rubidium fluoride RbF in Fm-3m, (001) surface, 8.2-Å-thick slab by LAK → EA 0.4 eV
1T-TiS2 in P-3m1, bismuth dopant on a titanium site, 1 of 9 replaced by r2SCAN+D3(BJ) → cell parameter a 3.480 angstrom, unit cell dimension c 5.633 angstrom, ⟨d_NN⟩ (dopant site, 6-fold coordination) 2.650 angstrom, ΔV/V (per-atom volumes) 3.580 %
niobium tin sulfide NbSnS4 in P2/m, two-dimensional (2D) nanosheet, N = 4 layers by PBE+D3(BJ) → WF 5.7 eV
Cs2Ge2ICl2Br3 in P1 by PET-OMat-S+D3(BJ) (machine-learned potential) → volume 36 Å3/atom
Cd3SSe2 (010) surface in Imm2, 12.7-Å-thick slab by HSE06@PBE → theoretical direct band gap 2.053 eV
In2GaAs2Sb in P3m1, (11-20) surface, 4.3 Å film by DFT-PBEsol → ionization potential (IP) 5.1 eV
Sn4GeC3 in P-43m by DFT-PBE → mixing enthalpy with respect to F-43m SnC and F-43m SnGe 221.9 meV/atom
zinc-blende MgSe (110) surface, 4.2-Å-thick slab by rSCAN → E_surf 0.5 J/m^2